hexagonal Y2PtPdP2 in P-6m2, hexagonal was studied in DFT-PBEsol, where its mass per unit volume equals 8.135 g cm⁻³, its mean nearest-neighbor separation equals 2.585 Å, its length of lattice vector a equals 4.091 Å, its c lattice constant equals 7.623 Å and its Y-site bond length averaged over the 12 nearest neighbours equals 3.035 Å.

Within DFT-PBEsol, rhombohedral Sr4N2HCl in R-3m, rhombohedral is found to have a Hill-averaged shear modulus GH of 31.65 GPa, an E_Hill of 77.88 GPa, a C11 of 104.0 GPa, a C12 of 29.60 GPa and a C13 of 24.34 GPa.

Within DFT (r2SCAN), monoclinic CaRuCdH6 in Cm, monoclinic (remark: without LO-TO splitting) is found to have a highest Γ-point phonon frequency of 1926 cm^-1.

Within hybrid DFT (HSE06), trigonal Ga2AlN2P in P3m1, trigonal is found to have a formation energy from the elements of -0.5 eV/atom.

Within DFT (LDA), cubic Sc4Se3S in Pm-3m, cubic is found to have a Hill-averaged shear modulus GH of 52.73 GPa, an E_Hill of 135.2 GPa, a C11 of 248.3 GPa, a C12 of 30.92 GPa, a C44 of 30.99 GPa and a Poisson's ratio (Hill) of 0.282.

tetragonal TaNbCu3In3 in P4mm, tetragonal was studied in DFT (r2SCAN), where its cell volume per atom equals 17 Å3/atom.

Nb3Pd in Cmmm was studied in r2SCAN+rVV10, where its electronic DOS in a window of about ±0.2 eV centered on the Fermi energy equals 0.809 states/eV per atom and its average vF equals 4.794 10⁵ m/s.

Within DFT (LDA), HfPtPd2 in P4/mmm is found to have a formation energy from the elements of -1.0 eV/atom.

tetragonal Hg4SSe2Te in P-4m2, tetragonal was studied in GAM, where its bulk modulus B equals 33 GPa.

Within DFT (r2SCAN), orthorhombic MgLu2O4 in Cmce, orthorhombic is found to have a formation energy from the elements of -3.4 eV/atom.

trigonal HfTi2SiC4 in P3m1, trigonal was studied in hybrid DFT (HSE06), where its electron effective mass m* equals 0.65 m_e.

Within DFT (r2SCAN), tetragonal Sc4SiGeS2 in I-4m2, tetragonal is found to have a cell volume per atom of 19 Å3/atom.